Calculated properties

compound & space group & functional & result \\
\hline
Ga₃YN₄ & Cm & DFT (r2SCAN) & hole eff. mass (directional harmonic avg.) 1.641 mₑ \\
BiScAl₂O₆ & I-42m & DFT-PBE & computed min. direct gap 2.393 eV \\
ScTaPt₂Ga₂ & Pmc2₁ & MACE-MPA-0 (machine-learned potential) & formation enthalpy -0.8 eV/atom \\
SnMoS4 & P-6m2 & PBE+D3(BJ) & lowest zone-center optical phonon frequency (negative if imaginary) 34.79 1/cm \\